Computed values

Task: estimate the HSE06 result for c-sodium thioantimonate.
Answer: theoretical smallest direct gap 3.249 eV